| Crystal | Symmetry | expt. | Functional | Remark | ΔH_f [eV/atom] |
|---|---|---|---|---|---|
| CdAu₂Sn intermetallic | Pm | - | SevenNet-l3i5 (machine-learned potential) | doubtful: it relaxed to a cell whose proportions differ from the given one's by over 8% | -0.2 |
| MgCd₂SSe₂ | P3m1 | - | r²SCAN | - | -1.0 |
| ScTi₂InC (scandium titanium indium carbide) | P4/mmm | - | SOGGA | - | -0.6 |
| La₃ZnIn₂ intermetallic | P4/mmm | - | r²SCAN | - | -0.5 |
| HgZnSeTe | P3m1 | - | MS-PBEl | doubtful: it includes the strain energy of another functional's geometry | -0.3 |
| beta-diplatinum silicide | - | Pt2Si (I4/mmm): formation enthalpy -213 kJ/mol, or -0.737 eV/atom (298 K) | r²SCAN | - | -0.6 |
| Al2SiSe | I-42d | - | r²SCAN | - | -0.4 |
| Cu₂CdGeS₂Te₂ | Fmm2 | - | LDA | doubtful: it includes the strain energy of another functional's geometry | -0.3 |
| FeCo2PdN | P4/mmm | - | r2SCAN+rVV10 | - | -0.1 |
| AgPt5 | P4/mmm | - | MACE-MPA-0 (machine-learned potential) | - | 0.0 |
| GaInB₃As₅ | Cm | - | HSE06 | - | 0.0 |
| RuAgO₃ (ruthenium silver oxide) | Pmmm | - | MACE-MPA-0 (machine-learned potential) | - | -0.8 |
| TaRhZn₂ intermetallic | P4mm | - | PET-OMat-S (machine-learned potential) | - | -0.2 |
| InGaAlP₂As | Cm | - | r²SCAN | - | -0.5 |
| CaAuAgSiGe | C222₁ | - | r²SCAN | - | -0.4 |
| In₂BiSe (indium bismuth selenide) | R3̄m | - | MS-B86bl | - | -0.1 |